Calculated properties

Task: estimate the r2SCAN molecular dynamics result for the recoil ejection of HfBr2 from the surface of HfO2(-111) (monoclinic), bare then modified, O ⟶ 2 Br at 3.1 nm⁻² (HfBr2 kicked as a unit along the outward surface normal, shared ligands included, bound by 4 Hf-O and 3 Br-Hf bonds, Hf 2.50 Å below the topmost atom, 1.31 nm² supercell, T = 0 K) (remark: not checked against measurements; it probably comes clear as an ion, and the cost of making it neutral is counted).
Answer: estimated residual outward kinetic energy of HfBr3O after escape, for a recoil energy of 30.62 eV 0.96 eV